Sr2HfSe4 (Pbam, orthorhombic), same cell size and shape as Sr2HfS4
functional: DFT (PBEsol)
lowest optical phonon frequency at Γ (imaginary shown as negative): 32.30 cm-1

MgCd2BeSSe3 (Pm, monoclinic)
functional: DFT (PBEsol)
volume: 23.7 Å³/atom

LaEuPo2 (P4/mmm, tetragonal)
functional: r2SCAN meta-GGA
remark: doubtful
formation energy referenced to the Fm-3m phases of EuPo and LaPo: 10.08 meV/atom

GeSiO4 (Cmmm, orthorhombic), external pressure of 16 GPa
functional: r2SCAN meta-GGA
remark: without LO-TO splitting
highest optical phonon frequency at Γ: 974 cm-1

HfTa3Pd2Si4 (Cm, monoclinic)
functional: BEEF-vdW
density of states within about 0.4 eV of the Fermi energy: 0.329 states/eV per atom
formation energy referenced to the Immm phases of Hf2PdSi2 and Ta2PdSi2: -10.73 meV/atom

Al3P2As (C2/m)
functional: DFT (PBEsol)
volume: 21.9 Å³/atom

In2Ga2AsSb3 (P3m1, trigonal)
functional: DFT (PBEsol)
remark: without LO-TO splitting
highest optical phonon frequency at Γ: 212 cm-1

Hf3ZrSn2 (P-4m2, tetragonal)
functional: vdW-DF-cx
density of states within about 0.2 eV of the Fermi energy: 0.682 states/eV per atom

CoPtNi2 (P4/mmm, tetragonal)
functional: SevenNet-0 (machine-learned potential)
volume: 12.2 Å³/atom

ZB indium phosphide, +1.8% shear, axes [001] and [110]
functional: HSEsol
lowest optical phonon frequency at Γ (imaginary shown as negative): 307.2 cm-1

Li2Nb2Se3S (P3m1, trigonal)
functional: HSE06 hybrid DFT
theoretical electronic band gap: 1.02 eV

SnSi5C6 (P3m1)
functional: DFT (PBEsol)
remark: without LO-TO splitting
highest optical phonon frequency at Γ: 924 cm-1